Computed values

## Na3Ce2SmS6 (C2/m, No. 12)
r²SCAN results
me*: 1.60 m₀

## LaIn2 (P6/mmm, No. 191)
r²SCAN results
reflectance at a wavelength of 450 nm: 51 %
reflectance at a wavelength of 550 nm: 55 %
reflectance at a wavelength of 633 nm: 60 %
reflectance at a wavelength of 650 nm: 60 %

## K5Na3Br8 (R-3m, No. 166)
r2SCAN+rVV10 results
me*: 0.37 m₀

## Ca5In2P6 (Pbam, No. 55)
HSE results
calculated energy band gap: 1.18 eV

## K2Li2IrO4 (C2/m, No. 12)
r²SCAN results
calculated smallest direct gap: 0.22 eV

## CsNiO2 (C2/c, No. 15)
HSE results
calculated smallest direct gap: 3.27 eV

## MnPdIrO6 (P-31c, No. 163)
r2SCAN+U results
plasma frequency ωp: 0.88 eV
Fermi velocity vF (rms): 1.60 ×10⁵ m/s
ρλ: 117 ×10⁻¹⁶ Ω m²
lowest plasma frequency ωp: 0.64 eV
max. plasma freq.: 0.99 eV
resistivity–mean free path product along the best axis: 102 ×10⁻¹⁶ Ω m²

## TaFeNiIr (Pmmm, No. 47)
r²SCAN results
K0: 248 GPa

## Sr2Ir2Zn (Immm, No. 71)
r²SCAN results
elastic stiffness constant C44: 27.4 GPa
elastic stiffness constant C55: 30.0 GPa
elastic stiffness constant C66: 46.1 GPa

## Ca3Ni8Cu (R-3m)
r²SCAN results
net magnetization: 0.19 T
degree of spin polarisation at the Fermi energy: -46 %

## Y6Ni2Pt (Immm, No. 71)
r²SCAN results
real relative permittivity (n² − k²) at 633 nm: -2.5
Im(ε) at 633 nm: 22

## K2SrZrSe4 (P2/m, No. 10)
r2SCAN+rVV10 results
per-atom electron population of the occupied K(3p) states: 6.0
barycentre of the filled part of the K 3p band referenced to the valence band edge Ev: -13.54 eV
per-atom electron population of the occupied Zr(4d) states: 2.5
per-atom electron population of the occupied Se(4p) states: 5.1
barycentre of the filled part of the Se 4p band referenced to the valence band edge Ev: -1.81 eV